First-principles data

According to DFT (PBE), Mn2FeCo3Ni6 (space group Pmm2) (+1.6% biaxial strain in the (001) plane) has a longest Mn–X distance (X = first-shell neighbor) of 2.549 Å and a lattice strain Δd/d0 of the (001) planes of -1.746 %.
According to DFT (PBE), cubic AgW (space group Pm3̄m, no. 221) (at 8 GPa) has a near-Fermi-level density of states (DOS, window half-width ≈ 0.2 eV) of 1.224 states/eV per atom and a mean Fermi velocity ⟨vF⟩ of 3.872 10⁵ m/s.
According to DFT-LDA, Li3Zn2SbO6 (space group C2/m) has a V/N of 9.3 Å3/atom.
According to RPBE+D3, tetragonal SnF₄ (space group I4/mmm, no. 139) (at 2 GPa) has a calculated VBM–CBM gap of 3.53 eV.
According to SevenNet-l3i5 (machine-learned potential), Ba2ZrSnO6 (space group P4/mmm) has a V/N of 15.0 Å3/atom.
At the DFT (PBEsol) level, tetragonal NbZrCN (space group P4/mmm, no. 123) shows an elastic tensor component C13 of 104.8 GPa, an elastic tensor component C33 of 702.4 GPa, an elastic tensor component C44 of 159.6 GPa, a ν (Hill average) of 0.229, a longitudinal sound speed in the polycrystalline material of 8.405 km s⁻¹ and a vt (polycrystal) of 4.986 km s⁻¹.
At the DFT (PBE) level, rhombohedral Nb₂Ti₃CN₄ (space group R3m, no. 160) (+2% strain along [0001], no Poisson relaxation) shows a near-Fermi-level density of states (DOS, window half-width ≈ 0.2 eV) of 0.358 states/eV per atom.
According to rigid-ion Morse (force field), monoclinic SnGe₃O₈ (space group P2, no. 3) (uniaxially strained by +1% along [001]) has an E_strained − E_unstrained of 1.099 meV atom⁻¹ and a longitudinal stress in uniaxial tension (+) or compression (−) of 3.543 GPa.